Calculated properties

## RuH(PF2)(PF3)2 adsorbed on Ru(0001)
rev-vdW-DF2 results
nearest-neighbour distance from adsorbate Ru to surface Ru: 2.65 angstrom
shortest P–Ru bond length between adsorbate and surface: 2.31 angstrom
shortest H–Ru bond length between adsorbate and surface: 1.78 angstrom
maximum Ru-P bond length within the adsorbate: 2.29 angstrom
maximum F-P bond length within the adsorbate: 1.62 angstrom
d_Ru–H of the adsorbed species: 1.84 angstrom